Computed values

ZrO₂ (polar orthorhombic Pca2₁) doped with Ca on 3.12% of the cation sublattice and charge-balanced by vacancies on 1.56% of O sites, (111) film with εxx = εyy = +2% in the film plane, one Zr₃₁CaO₆₃ SQS supercell, all polar units switched together via the tetragonal phase by r²SCAN+rVV10 (remark: not checked against measurements) -> switching barrier 18.2 meV per formula unit, energy of the reversed state relative to the start, with the dopants left in place 7.8 meV per formula unit, spontaneous polarization (half the charge switched along c) 42.3 μC/cm², spontaneous polarization (normal to the film) 24.0 μC/cm²
polar orthorhombic (Pca21) ZrO₂ with 12.5% Ce on the cation sites, the dopants filling adjacent cation planes in turn, normal to the b axis, stress-free Zr₂₈Ce₄O₆₄ supercell, uniform polarization switching with interchange of the polar and nonpolar layers by HSE06 on r²SCAN+rVV10 geometries (remark: not checked against measurements) -> switching barrier 21.2 meV per formula unit
polar orthorhombic (Pca21) HfO2 with Ti on 3.12% of the cation sites, stress-free, one quasi-random Hf31TiO64 cell, uniform polarization reversal with the polar and spacer layers swapping roles by r²SCAN+rVV10 (remark: not checked against measurements) -> switching barrier 82.0 meV per formula unit, energy of the reversed state relative to the start, with the dopants left in place 0.0 meV per formula unit, spontaneous polarization (half the charge switched along c) 54.1 μC/cm²
polar orthorhombic (Pca21) ZrO₂ with 6.25% Ge on the cation sites, the dopants filling adjacent cation planes in turn, normal to the b axis, stress-free Zr₃₀Ge₂O₆₄ supercell, uniform ferroelectric switching through the tetragonal phase by DFT (r2SCAN) (remark: not checked against measurements) -> switching barrier 1.1 meV per formula unit, energy of the reversed state relative to the start, with the dopants left in place 0.4 meV per formula unit, spontaneous polarization (half the charge switched along c) 39.3 μC/cm²
polar orthorhombic (Pca21) ZrO₂ with Ti on 6.25% of the cation sites, (111) film with εxx = εyy = -3% in the film plane, one Zr₃₀Ti₂O₆₄ SQS supercell, all polar units switched together via the tetragonal phase by r²SCAN+rVV10 (remark: not checked against measurements) -> switching barrier 23.7 meV per formula unit, energy of the reversed state relative to the start, with the dopants left in place -4.1 meV per formula unit, spontaneous polarization (half the charge switched along c) 59.4 μC/cm², spontaneous polarization (normal to the film) 35.8 μC/cm²
polar orthorhombic (Pca21) Hf₀.₅Zr₀.₅O₂ with Sn on 6.25% of the cation sites, 0 GPa, one Hf₁₅Zr₁₅Sn₂O₆₄ quasirandom supercell, spatially uniform +P to −P switching, tetragonal pathway by DFT (PBEsol) (remark: not checked against measurements) -> switching barrier 54.5 meV per formula unit, energy of the reversed state relative to the start, with the dopants left in place 1.0 meV per formula unit, spontaneous polarization (half the charge switched along c) 52.8 μC/cm²
polar orthorhombic (Pca21) Hf₀.₅Zr₀.₅O₂ with Ti on 6.25% of the cation sites, (001) thin film, +1% epitaxial strain, one Hf₁₅Zr₁₅Ti₂O₆₄ SQS supercell, lowest unconstrained path found for ferroelectric switching of 32 f.u. by DFT (PBEsol) (remark: not checked against measurements; the path passes a structure below both polar states) -> switching barrier 14.2 meV per formula unit
polar orthorhombic (Pca21) HfO2 with Sn on 6.25% of the cation sites and uncompensated vacancies on 3.12% of the O sites, stress-free, one quasi-random Hf30Sn2O62 cell, uniform polarization reversal with the polar and spacer layers swapping roles by r²SCAN+rVV10 (remark: not checked against measurements; another path to the same state is lower) -> switching barrier 92.7 meV per formula unit